DFT results

DD-RSH-CAM predicts that P on Zr's site in ZrO2 (P42/nmc) (remark: this method missed its lab check) has a charge-state transition level (+1/−1) referenced to the VBM of 5.13 eV and a charge-state transition level (+1/−1) under the CBM of 1.54 eV.

HSE06 + Boltzmann transport with a constant mean free path gives orthorhombic Sr₃Rh₈B₆ (strontium rhodium boride) (Fmmm) (r2SCAN-optimized geometry with lattice parameters a < b < c) (remark: the same calculation in r2SCAN missed its lab check) an ordinary RH at 295 K (H ∥ a, low-field limit, negative if electron-like) of 9.16 ×10⁻¹⁰ m³/C, a weak-field ordinary Hall coefficient at 295 K with the magnetic field along the b axis of 5.05 ×10⁻¹⁰ m³/C, a RH (ordinary, B → 0, B ∥ c, T = 295 K, negative if electron-like) of 3.73 ×10⁻¹⁰ m³/C and an orientation-averaged normal Hall coefficient at 295 K (low field, negative for n-type conduction) of 5.98 ×10⁻¹⁰ m³/C.

LAK on r2SCAN geometries gives a Ga atom (bonded to 4 O; 3.53 Å from the defect) at interstitial H (charge -1; as a hydroxyl; nearest metals Ga at 2.3 Å, Zn at 2.5 Å, Zn at 2.8 Å, Zn at 2.9 Å and Zn at 3.0 Å) in amorphous Ga-Zn-O with Ga:Zn = 1:1 (remark: such values missed their lab check; a learned potential made the glass; metals trap two of the electrons, and in HSE06 such forms are almost never as stable as charge +1; includes a lasting rearrangement of the glass) a C_Q(⁷¹Ga) of -7.9 MHz.

PBE0-D3(BJ)/SMD//B3LYP-D4 gives Si-C bond breaking by HF₂⁻ in the water-solvated Si(CH₃)₃-CH₃ cluster model of a low-permittivity organosilicate (explicit solvation by 3 extra waters, 1 molar etchant, direct channel, not via an adduct) (remark: this method missed its lab check; B3LYP-D4 and ωB97M-V disagree, so the saddle may be misplaced) a maximum Gibbs energy rise from the reactants or any minimum to a later transition state at 25 °C of 184.0 kJ/mol and a log10 k (Eyring, per bond, k in s⁻¹, 25 °C, 1 M etchant) of -19.4.

r2SCAN+rVV10 predicts that the reaction Hf* + 4 F* + 2 SiCl4(g) → Hf vacancy + HfF2Cl2(g) + 2 SiFCl3(g) at a top Hf atom (originally bonded to 5 F and 1 O) on a-HfO₂ surface, F surface density 6.7 nm⁻² (surface area of 1.19 nm² per cell) (remark: this method missed its lab check on which materials etch; one patch of a glass that a learned potential made; the surface is metastable, as it has a lower form) has an overall reaction energy per atom removed of 3.60 eV.

HSE06 + transition-state theory with a kT/h prefactor gives oxygen vacancy near the a-HfO₂/a-InGa₃Zn₂O₈ interface (6.3 Å into the amorphous InGa3Zn2O8 from interface 1, total charge +1, reaction: H in the O vacancy → the vacancy + H on a nearby anion) (remark: one path at one site in one model; the products have a lower arrangement; not checked against measurements) a zero-point-corrected log10 of the reverse reaction rate in s⁻¹ at 125 °C of 1.2 and a zero-point-corrected log10 of the reverse reaction rate in s⁻¹ at 400 °C of 6.2.

r2SCAN gives an In atom (bonded to 5 O; to 6 O without the defect; 2.37 Å from the defect) at an O vacancy holding one H (charge -1; as H on metal; the missing O was bonded to 3 In and 1 Ga; nearest metals Ga at 1.6 Å, In at 2.2 Å, In at 2.4 Å, In at 2.5 Å and Ga at 3.4 Å) in a-In–Ga–Zn–O with cation ratio In:Ga:Zn = 2:1:2 (remark: such values missed their lab check, which had only other elements; a learned potential made the glass; it may ionize in a larger cell; metals trap two of the electrons, and in HSE06 such forms are almost never as stable as charge +1; includes a lasting rearrangement of the glass) a ¹¹⁵In quadrupolar coupling constant C_Q of 183 MHz and a ηQ of 0.84.

scalar-relativistic r2SCAN gives an isolated pair of neutral He and Bi atoms (lowest electronic state found) an E_HOMO at R = 2.4 Å of -4.96 eV, an E_HOMO at R = 2.6 Å of -5.18 eV, an E_HOMO at R = 2.8 Å of -5.32 eV, an E_HOMO at R = 3 Å of -5.41 eV and an E_HOMO at R = 3.25 Å of -5.48 eV.

harmonic transition-state theory on rev-vdW-DF2 gives the reaction Ni(CH2CHCH)* → Ni* + CH2CHCH* on Al/Ni-terminated NiAl(110) precovered with 6.4 Al(CH3) per nm² (in-plane cell area 0.94 nm²) (remark: this method missed its lab check on clean surfaces' barriers; the layer rearranges into a higher form than its reference, and a lower one may exist; an adsorbed state may be short-lived; the barrier may be far too high, as the path may not begin at the reactant's lowest pose; the saddle has no imaginary mode on a rigid slab; the barrier may be too low, as DFT didn't follow the whole path) a log10(kf/s⁻¹) at 200 °C of 2.3, a log10(kf/s⁻¹) at 300 °C of 4.1, a log10(kf/s⁻¹) at 400 °C of 5.4 and a log10 of the site-normalized backward rate constant in s⁻¹ at unit coverages, 300 °C of 1.6.

harmonic transition-state theory on rev-vdW-DF2 gives the elementary step cyclo[CH(SiH)CHCHCHCH]_ads → Cp_ads + SiH_ads at the silicon-terminated NiSi₂(111) surface (remark: this method missed its lab check on barriers) a log10(kf/s⁻¹) at 200 °C of 9.1, a log10(kf/s⁻¹) at 300 °C of 10.0, a log10(kf/s⁻¹) at 400 °C of 10.6 and a log10 of the site-normalized backward rate constant in s⁻¹ at unit coverages, 300 °C of 10.0.

B2GP-PLYP-D3(BJ)//ωB97X-D3(BJ) predicts that the gas-phase dissociative electron attachment e⁻ + MoCl3(OEt) → MoCl3 + OEt⁻ (remark: not checked against measurements) has a 0 K thermochemical threshold energy of 1.88 eV.

r2SCAN + transition-state theory with r2SCAN vibrations predicts that the Si vacancy on the Si-terminated (211) surface of CuAl₂-type Ta₂Si (terminating atoms displaced, lowest energy found at the periodicity of the truncated bulk) (remark: this method missed its lab check on pure metals' adatoms; this form of the face wouldn't be stable in equilibrium) has a log10 of the defect diffusion coefficient along [1̄11] in cm²/s at 300 °C of -14.0, a log₁₀ δD (surface mass transport, cm³/s, 100 °C, along [1̄11], stoichiometric) of -33.6, a log₁₀ δD (surface mass transport, cm³/s, 300 °C, along [1̄11], stoichiometric) of -25.3 and a log₁₀ δD (surface mass transport, cm³/s, 400 °C, along [1̄11], stoichiometric) of -23.0.

r2SCAN predicts that the (S_O + Hᵢ) complex in α-quartz silica (P3₂21) (charge -1, atom: Si with 1 H at 1.48 Å, 3 O at 1.64 to 1.66 Å and 1 S at 2.40 Å, 1.5 Å from the defect) has a ground-state Bader charge of Si of 3.09 e and a Si Bader charge variation ΔQ with respect to the perfect lattice of -0.14 e.

B2GP-PLYP-D3(BJ)//ωB97X-D3(BJ) gives the gas-phase ion-pair formation e⁻ + In(hmds) → In⁺ + hmds⁻ + e⁻ (hmds: bis(trimethylsilyl)amido) (remark: not checked against measurements) a 0 K thermochemical threshold energy of 6.84 eV.

r2SCAN gives boron at the coincidence-lattice interface of iridium (111) with the oxygen-terminated (0001) face of α-quartz SiO₂ (most stable interstitial configuration, interfacial area of 0.83 nm² per solute, 13:4 surface-cell matching, rotated 13.9°, strains of -0.4% and -0.4% applied to SiO₂) (remark: not checked against measurements; an idealized interface, with no sites tried inside the SiO2; the partner has distorted; an atom of the other material was displaced) a ΔE_seg from a bulk Ir interstitial site (negative = attractive) of -4.01 eV.

r2SCAN predicts that a Ga atom (bonded to 4 O and 1 H; to 4 O without the defect; 1.71 Å from the defect) at an O vacancy holding one H (charge -1; as H on metal; the missing O was bonded to 2 Ga and 1 Zn; nearest metals Ga at 1.7 Å, Ga at 1.9 Å, Zn at 2.4 Å, Ga at 2.6 Å and Ga at 3.7 Å) in a-In–Ga–Zn–O with cation ratio In:Ga:Zn = 2:1:1 (remark: not checked against measurements; a learned potential made the glass; the structure isn't a minimum in HSE06; metals trap two of the electrons, and in HSE06 such forms are almost never as stable as charge +1; without the cell's charged background, about 0.2 eV higher per unit of positive charge; with the core hole its sign may differ) has a Ga 1s XPS binding energy shift (initial-state approximation) referenced to the mean of all Ga sites in the defect-free film of 0.63 eV and a change in the atom's initial-state Ga 1s binding energy on introducing the defect of 0.34 eV.

r2SCAN gives a Hf_Al center in α-alumina (R3̄c) (total magnetic moment 0 μB for q = -1 and 1 μB for q = -2) (remark: one charge would lose its carrier to a band; this method missed its lab check) a charge-state transition level (−1/−2) referenced to the VBM of 7.17 eV and a charge-state transition level (−1/−2) under the CBM of -0.01 eV.

r2SCAN predicts that V_O in TiN(001)/a-ZrO₂/TiN(001) with 5.2 additional O/nm² (within the amorphous ZrO₂ layer, d = 6.0 Å from the electrode's outermost plane, interface 1, 3 Zr neighbours, 8.6×10¹³ cm^-2) (remark: one site in one model; the defect moves or rebonds away from this site; includes another atom's leaving its site) has a charge state of the defect when the electrode sets the Fermi level of 2 e, a number of electrons transferred from the defect to the electrode (Bader) of 0.81 and a minimum Zr–Zr separation across the vacancy of 3.38 Å.

rev-vdW-DF2 gives the band of the antisymmetric N-H stretch of weakly hydrogen-bonded NH2 bonded to Si (one mode per cell) at the reacting site after the step N-H* + SiMe2(NMe2)2 → N-SiMe(NMe2)2* + CH4 on β-Si₃N₄(0001) with surface densities of 6.0 nm⁻² for NH₂ and 6.0 nm⁻² for NH (in-plane cell area of 1.5 nm²) (remark: not checked against measurements; the product may have lower forms) an IR band intensity per simulation cell (electric field along the surface normal) of 19 km/mol.

RPBE//r2SCAN+rVV10 predicts that the reaction H* + Cl* → HCl(g) (recombinative desorption) at the two atoms of one dimer (Ge-H and Sn-Cl) on H/Ge(001)-(2×1), H-covered everywhere but the reaction site (A = 2.56 nm² per surface cell) (remark: r2SCAN+rVV10 missed its lab check on barriers) has a forward activation energy of 1.47 eV, a reverse barrier from the adsorbed products of 0.13 eV and an overall reaction barrier, maximum energy rise from any state to a subsequent state, including product desorption of 1.47 eV.

optB88-vdW//rev-vdW-DF2 gives CH₃CN* → CH₂CN* + H* on Cu(111) (remark: not checked against measurements) a reaction energy relative to isolated adsorbed species, without coadsorbate interactions of 0.60 eV.

r2SCAN with HSE06 band edges predicts that an Oᵢ center in monoclinic GaAl₇N₈ (gallium aluminum nitride) (Cm) (atomically ordered alloy) (remark: a lower state may be missing; such peaks were too low in GaN) has a luminescence band maximum for radiative capture of an electron by the defect with charge +1 of 2.76 eV.

ωB97M(2)//PBE0-D3(BJ) predicts that the gas-phase reaction Al(CH3O)Cl2 → AlHCl2 + HCHO (remark: not checked against measurements) has a 298 K enthalpy of reaction of 209.4 kJ/mol.

r2SCAN+rVV10 predicts that Cr on free-standing 1L h-BN with a single-ring hexavacancy (in its adsorbed configuration) (remark: this method missed its lab check) has an out-of-plane distance from the center plane of the sheet of 0.01 Å.

r2SCAN gives cubic ruthenium monosilicide (RuSi) (Pm3̄m) (stretched along [111], otherwise unconstrained) a tensile modulus at low strain of 207 GPa.

r2SCAN+rVV10 predicts that AlN(10-10), with one OH on each top Al and one H on each top N, after adsorbing 8.6 HCl per nm² (0.93 nm² cell) (remark: a rebuilt layer, which a real surface needn't reach; the starting surface has a lower form) has an E_VBM − E_vac for the upper half of the slab of -7.22 eV and a conduction band minimum of the slab's upper half relative to vacuum of -3.33 eV.

HSE06 on r2SCAN+rVV10 geometries predicts that Al-doped m-HfO₂ (P21/c), 6.25 cat% Al, with 1.56% compensating O vacancies (epitaxially strained to the (001) plane of the polar phase at -3% biaxial strain, in its own lowest-energy orientation, single Hf₃₀Al₂O₆₃ SQS) (remark: not checked against measurements) has an energy referenced to the polar Pca21 film of -57.9 meV per formula unit.

HSE06 on r2SCAN geometries predicts that a Ga atom (neighbours O at 1.85, 1.86 and 1.87 Å; nearest metal Zn at 2.56 Å; 2.63 Å from the defect) with the most spin in its sphere at an O vacancy holding one H (charge 0; as H on metal; the missing O was bonded to 1 Ga and 2 Zn; nearest metals Zn at 1.4 Å, Zn at 2.0 Å, Ga at 2.6 Å, Ga at 3.2 Å and Zn at 3.5 Å) in amorphous Ga-Zn-O with Ga:Zn = 1:2 (remark: a learned potential made the glass; this form is never the stable one in HSE06) has a s-projected atomic spin population (PAW sphere) of 0.078 electrons, a p-projected spin density integrated over the atomic PAW sphere of 0.099 electrons and a d component of the site-projected spin magnetisation (PAW sphere) of 0.018 electrons.

ωB97M-V/SMD//B3LYP-D4 gives the aqueous cleavage of the Si-O bond of SiF3-OSO2OH (a cluster model of SiO2 in sulfuric acid) by water (helped by H3PO4) (extra explicit waters: 3, etchant: 1 M, mechanism: associative) (remark: this method missed its lab check; the change with temperature is unreliable; a lower path may exist) a largest free energy barrier at 80 °C measured from the reactants or any preceding on- or off-pathway minimum of 29.1 kJ/mol, a log10 k (Eyring, per bond, k in s⁻¹, 80 °C, 1 M etchant) of 8.6, a largest free energy barrier at 160 °C measured from the reactants or any preceding on- or off-pathway minimum of 28.1 kJ/mol and a log10 k (Eyring, per bond, k in s⁻¹, 160 °C, 1 M etchant) of 9.6.

HSE06 predicts that the (Al_Si + Al_Si) complex in silicon (Si) (energetically preferred configuration in each charge state) (remark: the pair may not be bound) has a charge-state transition level (−1/−2) referenced to the VBM of 1.05 eV, a linear pressure coefficient of ε(-1/-2) − E_VBM of -2 meV/GPa and a pressure dependence of the (-1/-2) level depth below EC, d(EC − ET)/dP of -16 meV/GPa.

HSE06+D3(BJ)//r2SCAN+rVV10 gives Ag_6/MgO(100) (clean surface) (unreacted adsorbed state) (remark: the same calculation in r2SCAN+rVV10 missed its lab check) an energy of the heaped or upright form less the flat-lying form of 0.13 eV.

a collision-limit estimate on r2SCAN-D4//PBE0-D3(BJ) with Lindemann falloff gives the gas-phase reaction TaH3Cp2 → TaH2Cp2 + H (remark: not checked against measurements) a common logarithm of an upper bound to k in s⁻¹ at 300 °C, N₂ bath gas at 100 Pa of -7.0.